DFT results

a shorted capacitor of tetragonal (P4mm) BaTiO3 (001) between RuO2-ended SrRuO3(001) electrodes, 25 cation planes thick, ending in BaO, cubic perovskite SrRuO3 strained to fit the film, abrupt single-domain model / r²SCAN+rVV10 (remark: not checked against measurements; sensitive to spin; a band edge is near the Fermi level in r2SCAN+rVV10, so carriers may spill into the film) / displacement field D in the middle of the film 25.6 μC cm⁻²